First-principles data

A neutral Se-on-Br antisite in a sheet of PtSe<sub>2</sub>Br<sub>2</sub> (cell size N<sub>atoms</sub> = 20) was studied in HISS, where its computed largest gap near E<sub>F</sub> equals 1.220 eV, its computed energy separation between the highest filled and lowest empty states equals 1.220 eV, its total spin magnetic moment of the cell equals 1 μB and its maximum local spin moment equals 0.579 μB. Within SOGGA, the (101) facet of Ti<sub>6</sub>CBi<sub>2</sub> in I4/mmm, no. 139 (t<sub>film</sub> = 4.8 Å) is found to have a near-Fermi-level density of states (DOS, window half-width ≈ 0.2 eV) of 1.237 states/eV per atom. TaNb3Al12 in P2/m was studied in LDA, where its near-Fermi-level density of states (DOS, window half-width ≈ 0.4 eV) equals 0.179 states/eV per atom. An In-for-Si substitution (next to 3 C) in Ge<sub>2</sub>SiC in Pm, no. 6 (1/6 substitution) was studied in HSE, where its substitution energy E<sub>sub</sub> equals 0.58 eV. Nb<sub>2</sub>Se in C2/m, no. 12 was studied in vdW-DF-cx (remark: doubtful: it includes the strain energy of another functional's geometry), where its enthalpy of formation equals -0.53 eV/atom. Within GGA-PBEsol, Ta substituting for Y in YSc4O in Cmcm (1 in 4) (remark: doubtful: it relaxed to a cell whose proportions differ from the given one's by over 8%) is found to have a near-Fermi-level density of states (DOS, window half-width ≈ 0.4 eV) of 1.029 states/eV per atom. The (110) surface of Pb3Sn2S3Se2 in I4mm (11.8 Å film) was studied in r2SCAN+rVV10, where its surface energy equals 0.25 J m⁻². A neutral vacancy on the Sc sublattice (site 3 of 5) in Al<sub>3</sub>ZrSc<sub>12</sub> in P4/mmm, no. 123 (cell size N<sub>atoms</sub> = 32) was studied in GGA-PBEsol, where its near-Fermi-level density of states (DOS, window half-width ≈ 0.4 eV) equals 1.296 states/eV per atom. Within HSE12s, the (10-10) surface of V3Mo3Si2 in R32 (9.7 Å film) (remark: doubtful: it includes the strain energy of another functional's geometry) is found to have a surface energy of 3.13 J m⁻². Ru<sub>2</sub>Ir<sub>3</sub>Cr in Amm2, no. 38 was studied in GGA-PBEsol, where its near-Fermi-level density of states (DOS, window half-width ≈ 0.4 eV) equals 0.779 states/eV per atom and its enthalpy of mixing ΔH<sub>mix</sub> from the Amm2 end members CrRu<sub>5</sub> and CrIr<sub>5</sub> equals -88.83 meV/atom. An In-for-Ga substitution (site 3 of 3) in AlGa<sub>5</sub>N<sub>5</sub>As in P3, no. 143 (x_In = 20%) was studied in revTPSS, where its threshold energy for strong absorption (10 per micrometer) equals 3.026 eV, its R at 589 nm equals 24.73 %, its real refractive index (589 nm) equals 2.963, its extinction coefficient k at 589 nm equals 0.198, its real refractive index (193 nm) equals 2.326 and its extinction coefficient k at 193 nm equals 1.869. Within r²SCAN, a neutral Al vacancy (8-fold site) in Rh2NiAl3 in P4/mmm (24-atom cell) is found to have an average outward displacement of the defect's nearest neighbors of -0.011 angstrom and a largest displacement of a host atom of 0.084 angstrom. Within PET-OMat-S (machine-learned potential), a neutral Sn-on-Te antisite (site 1 of 4) in Pb2SnSeTe2 in P1 (24-atom cell, from the pure elements) is found to have an E<sub>f</sub> of 1.71 eV. Within MS-B86bl, SbAuF<sub>6</sub> in P-1, no. 2 is found to have a computed largest gap near E<sub>F</sub> of 1.545 eV and a computed energy separation between the highest filled and lowest empty states of 1.545 eV. palladium(II) sulfide in P-3m1, no. 164 (at a (0001) biaxial strain of +2%) was studied in TPSS, where its near-Fermi-level density of states (DOS, window half-width ≈ 0.4 eV) equals 0.570 states/eV per atom. Within r²SCAN, the (0001) facet of Ni<sub>3</sub>Ta in R-3m, no. 166 (t<sub>film</sub> = 12.8 Å) is found to have a near-Fermi-level density of states (DOS, window half-width ≈ 0.2 eV) of 0.398 states/eV per atom. Within GGA-PBEsol, a La-for-Ti substitution in ilmenite nickel titanium oxide (1/8 substitution) (remark: not the ground state) is found to have a substitution energy E<sub>sub</sub> of 1.70 eV. ordered Zr<sub>0.75</sub>Ti<sub>0.25</sub>Se<sub>2</sub> in R-3m, no. 166 was studied in BEEF-vdW (remark: doubtful: it includes the strain energy of another functional's geometry), where its enthalpy of formation equals -1.25 eV/atom. Within r²SCAN, Ga<sub>9</sub>Sr<sub>5</sub> in C2/m, no. 12 is found to have a lattice constant a of 10.01 angstrom, a lattice parameter b of 5.781 angstrom and a c lattice constant of 12.01 angstrom. Ga substituting for Zn in MgCdZn2Te4 in Amm2 (1 in 8) was studied in PET-OMat-S (machine-learned potential), where its substitution energy E<sub>sub</sub> equals 0.76 eV. Within HSE, the (11-20) facet of Pd<sub>2</sub>LaCaAs<sub>2</sub> in P-3m1, no. 164 (t<sub>film</sub> = 8.6 Å) is found to have a near-Fermi-level density of states (DOS, window half-width ≈ 0.2 eV) of 0.495 states/eV per atom. Within GGA-PBEsol, Ca3SnPb2Hg3O6Cl6 in Cm is found to have a polycrystalline longitudinal sound velocity of 3.395 km/s, a transverse sound velocity v<sub>t</sub> of the polycrystalline aggregate of 1.695 km/s and a Θ<sub>D</sub> (elastic) of 208.0 K. Within MACE-MPA-0 (machine-learned potential), Pd<sub>2</sub>Cr<sub>2</sub>C in R-3m, no. 166 is found to have a mean atomic volume of 12.1 Å3/atom. Within rev-vdW-DF2, a neutral vacancy on the Se sublattice in Bi<sub>4</sub>SeS<sub>2</sub> in R-3m, no. 166 (28-atom supercell, elemental reference states) is found to have an E<sub>f</sub> of 2.18 eV.